First-principles data

We ran WC on the (10-10) surface of wurtzite ZnS in P63mc (13.3 Å film) and found that its electron affinity is 4.01 eV. In the lab, ZnS (zincblende, F-43m) shows an electron affinity of 3.9 eV. When Sr2PbMgNb2O9 in P-3m1 is calculated with r²SCAN+rVV10, the volume is 12.8 Å³ per atom. We ran LDA (VWN) on the (10-10) surface plane of SiAl2 in P-3m1 (7.4 Å film) (remark: doubtful: it includes the strain energy of another functional's geometry) and found that its surface energy is 0.98 J/m². We ran revPBE on the (110) surface plane of HoS (holmium monosulfide) in Fm-3m (3.9 Å film) (remark: doubtful) and found that its work function is 2.82 eV. When FeCo4ZnO8 in R3m is calculated with PBEsol, the volume is 9.2 Å³ per atom. When Bi_Ge (3-fold site) in SnSi2CGe2 in P3m1 (under -2% of biaxial strain in the (0001) plane (on the ordered crystal's own axes), 1 in 8) is calculated with r²SCAN (remark: doubtful), the net spin moment of the cell is 0.333 μB and the largest spin moment on one atom is 0.010 μB. When the (110) surface plane of CoNiSi in F-43m (5.7 Å film) is calculated with PBE, the density of states within about 0.2 eV of the Fermi level is 1.243 states/eV per atom, the spin polarisation near the Fermi level is -55.07 % and the largest spin moment on one atom is 1.602 μB. When the (11-20) surface plane of InBP2 in P3m1 (7.2 Å film) is calculated with r²SCAN, the electron affinity is 4.15 eV.